Calculated properties

Formula & Symmetry & Theory & Result \\
\hline
tetragonal Mo2B & I4/mcm & r2SCAN meta-GGA & shear elastic modulus 157.1 GPa; modulus of elasticity in tension 402 GPa \\
Be3Al6GeSi2N12 & Pc & r2SCAN meta-GGA & formation enthalpy -1.39 eV per atom \\